1. SrIn3 in P6_3/mmc, #194, (10-10) facet: r²SCAN+rVV10 work function 3.07 eV
2. Sr8ZnMn3Ge8O4S24 in I-4: r2SCAN (remark: the magnetic order is undecided) largest atomic moment 4.18 μB, magnetisation 0.05 T, lead of parallel spins over the best other order -8 meV per magnetic atom
3. Sc4Pt3Zn in R-3m, #166: r2SCAN volume 17.9 Å³/atom
4. lutetium molybdate in Pbcn, #60: HSE06 formation energy -2.57 eV/atom
5. Na3Ca3AlP4 in P63mc, Si on P's site: the study of a defect (r²SCAN, against HSE06's band edges, with one trapped carrier's self-interaction removed) defect's formation energy in mid-gap, under the growth that favours it 0.80 eV
6. CeNi5B2 in Immm: r2SCAN net magnetic moment 0.00 μB/atom
7. α-sodium aluminate in R-3m, #166, no spin: r²SCAN+rVV10 density 3.65 g/cm³, cohesive energy 5.48 eV/atom; vs measured: NaAlO2 (α-NaFeO2 type, R-3m): density = 3.61 g/cm³ (high-pressure form, synthesised at 110 kbar and 900 C)
8. potassium tetraperoxotantalate in I-42m, #121: HSE06 calculated least direct gap 5.60 eV